Simulation summary

- KTb2CuS4 (Cmcm), (011) surface, ending in S over K and Tb and, on the other side, ending in Cu over S and S: DFT (r2SCAN) average surface energy of the two slab faces 0.64 J/m^2, position of filled surface states above the valence band edge 0.28 eV, mean tensile surface stress averaged over in-plane directions 0.2 N/m
- BiMn7O12 (Im-3), (100) surface, ending in half a plane of O over 2 O and 4 Mn and, on the other side, ending in half a plane of O over BiMn3O4: DFT (r2SCAN) average surface energy of the two slab faces 1.23 J/m^2, mean tensile surface stress averaged over in-plane directions 2.2 N/m
- Ag₆CrSiO₈ (No. 141), (1 0 1) slab, outermost layer O, subsurface 2 O and, on the other side, outermost layer O, subsurface 2 Ag and 2 O: DFT (r2SCAN) average surface energy of the two slab faces 0.55 J/m^2, mean tensile surface stress averaged over in-plane directions 1.1 N/m
- Mg2Sn2AsP3 (C2), (001) surface, ending in half a plane of As over Mg: r2SCAN+rVV10 average surface energy of the two slab faces 0.91 J/m^2, energy of the lowest unoccupied surface state below the CBM 0.47 eV, mean tensile surface stress averaged over in-plane directions 2.1 N/m